{"compound": "Cu", "space_group": "Fm-3m", "system": "kink in the B step (close-packed, with a triangular microfacet) on the (111) surface, unreconstructed, from the vicinal (13 15 7) surface with kinks 8.8 Å apart and terraces 7.3 Å wide", "method": "LDA on rescaled PBEsol geometries", "remark": "the same calculation in r2SCAN+rVV10 missed its lab check; not converged with the slab's thickness or the k-mesh", "average thermal kink spacing estimated at 25 °C for non-interacting kinks [nm]": 77}
{"compound": "cubic Mo", "space_group": "#229", "system": "kink in a ledge lying along [1-11] on the (110) surface plane, unreconstructed, from the vicinal (13 11 -4) and (11 7 -2) surfaces with kinks 9.0 and 7.2 Å apart and terraces 9.2 and 8.6 Å wide, mean of its two sorts of kink", "method": "RPBE on rescaled PBEsol geometries", "remark": "the same calculation in r2SCAN+rVV10 missed its lab check", "average thermal kink spacing estimated at 25 °C for non-interacting kinks [nm]": 4400}